compound	system	method	remark	Fermi contact coupling of 75As at the atom carrying the most spin, charge state +1 [MHz]
an As vacancy with added N near the interface of Al2O3 on As-terminated GaAs(001)	0.7 Å into the GaAs from interface 1, the upper As-terminated (001) face of GaAs against Al2O3	HSE06	one site in one model; this method missed its lab check	77.3